We ran r2SCAN+rVV10//rev-vdW-DF2 on the reaction AlH(N(CH3)3)* → Al(N(CH3)3)* + H* on W(110) (remark: this method puts whole depositions too far uphill) and found that its reaction energy E_rxn, non-interacting separate adsorbates is -0.26 eV.
We ran optB88-vdW//rev-vdW-DF2 on the reaction MoF5* + Si* → MoF4* + SiF* on Si-terminated hexagonal MoSi2(10-11) (remark: this method puts whole depositions too far uphill; the surface itself rearranges) and found that its reaction energy E_rxn, non-interacting separate adsorbates is -0.64 eV.
When the splitting of cyclo[CH(O)CH2CH2CHCHCH] into cyclohexa-1,3-diene and atomic oxygen on rhodium (111) (all species adsorbed) (chd: 1,3-cyclohexadiene) is calculated with rev-vdW-DF2 (remark: not checked against measurements), the reaction energy E_rxn, non-interacting separate adsorbates is -0.48 eV.
We ran r2SCAN+rVV10 on the reaction O-H* + Mo(NMe2)4 → O-Mo(NMe2)3* + HNMe2 (Mo(NMe2)4 = tetrakis(dimethylamido)molybdenum) at a full inhibitor layer of (dimethylamino)trimethylsilane (bound by SiMe3(NMe2) + H* → SiC3H9* + C2H7N; 2.8 per nm²), less one molecule per cell, on amorphous SiO2 with 4.1 OH per nm² (1.45 nm² cell) (remark: not checked against measurements; one patch of a glass that a learned potential made; the slab has a lower form) and found that its reaction energy from the separated reactants to the separated products is -0.20 eV.
When the reaction [C2H3O2]* + Ru(PhEt)(Et-chd) → [C2H3O2]Ru(PhEt)* + Et-chd (Ru(PhEt)(Et-chd) = (1-ethyl-1,4-cyclohexadiene)(ethylbenzene)ruthenium) at a full inhibitor layer of acetic acid (bound by AcOH → C2H3O2* + ½ H2; 7.6 per nm²) on clean Ru(0001) surface (1.57 nm² of surface per supercell) is calculated with rev-vdW-DF2//r2SCAN+rVV10 (remark: not checked against measurements), the reaction energy from the separated reactants to the separated products is 2.20 eV.
We ran optB88-vdW//r2SCAN+rVV10 on the reaction AlHMe2 → AlMe2* + H* (AlHMe2 = hydridodimethylaluminium) on clean TiN (100) facet (1.16 nm² of surface per supercell) (remark: not checked against measurements; a structure isn't fully relaxed) and found that its reaction energy to the adsorbed products, relative to the separated reactants is -0.85 eV.
We ran r2SCAN+rVV10//rev-vdW-DF2 on the step in which adsorbed CH3C(CH3)N and adsorbed O react to give adsorbed CH3C(CH2)N and adsorbed OH on Mo(110) (remark: not checked against measurements) and found that its reaction energy E_rxn, non-interacting separate adsorbates is 0.41 eV.
We ran HSE06-D3(BJ)//r2SCAN+rVV10 on the reaction Cl* + H* → HCl(g) (recombinative desorption) at the two atoms of one dimer (Si-Cl and Si-H) on otherwise H-covered Si(001)-2×1, with one Ge atom just under the site (2.36 nm² cell) (remark: not checked against measurements) and found that its reaction energy to the separated products is 3.01 eV.
We ran optB88-vdW//rev-vdW-DF2 on the conversion of PtF6* + H* into PtF5* + HF* on the Si-terminated PtSi(011) slab (bulk cell with b < a < c) (remark: this method puts whole depositions too far uphill) and found that its reaction energy E_rxn, non-interacting separate adsorbates is -0.23 eV.
We ran r2SCAN+rVV10//rev-vdW-DF2 on surface decomposition of AlH3I* to AlH3* + I* on the Al termination of θ-CuAl2(001) (remark: this method puts whole depositions too far uphill) and found that its reaction energy E_rxn, non-interacting separate adsorbates is 0.10 eV.
When the reaction Si-N + HF → Si-F + H-N of one molecule with one Si-N bond in amorphous SiBCN with 8% H (modelled as Si28B24N54C8H10) (at one 1.83 Å bond picked for a low product, with the attacked Si bonded to 3 N and 1 C, and the leaving N to 1 B and 2 Si at angles of 97° and 127° to the bond) is calculated with r2SCAN on r2SCAN+rVV10 geometries (remark: the same calculation in r2SCAN+rVV10 missed its lab check on reaction energies; the glass is a bond-switching model; this glass's gap and easiest reactions may be those of defects), the E(product) − E(empty glass) − E(free molecule) is -2.90 eV.
When BHOC(CF3)(CHC(CF3)(O))(ads) → BOC(CF3)(CHC(CF3)(O))(ads) + H(ads) on Cu(111) is calculated with optB88-vdW//rev-vdW-DF2 (remark: not checked against measurements), the reaction energy E_rxn, non-interacting separate adsorbates is 0.12 eV.
When the reaction Si-H* + Mo(NMe2)4 → Si-NMe2* + MoH(NMe2)3 (Mo(NMe2)4 = tetrakis(dimethylamido)molybdenum) on Si(100)-(2×1), with one H on each dimer atom (1.18 nm² cell) is calculated with ωB97M-V//r2SCAN+rVV10 (remark: not checked against measurements), the reaction energy from the separated reactants to the separated products is 0.27 eV.
We ran ωB97M-V//r2SCAN+rVV10 on the reaction O-H* + Ru(EtCp)(NC4H4) → O-Ru(EtCp)* + pyrrole (Ru(EtCp)(NC4H4) = (ethylcyclopentadienyl)(pyrrolyl)ruthenium) on (0001) surface of β-Si3N4 with 6.0 OH and 6.0 NH groups per square nanometre (1.50 nm² of surface per supercell) (remark: not checked against measurements; the slab has a lower form) and found that its reaction energy to the adsorbed products, relative to the separated reactants is -0.16 eV, its reaction energy from the separated reactants to the separated products is 0.99 eV and its E_des of the gaseous product is 1.15 eV.
When the reaction SiClI* → SiI* + Cl* on Si-terminated TiSi(210) (axes b < c < a) is calculated with optB88-vdW//rev-vdW-DF2 (remark: not checked against measurements), the reaction energy E_rxn, non-interacting separate adsorbates is 0.04 eV.
We ran rev-vdW-DF2 on CHNH2* → NH2* + CH* on Si-terminated NiSi2(111) (remark: not checked against measurements) and found that its reaction energy E_rxn, non-interacting separate adsorbates is -0.37 eV.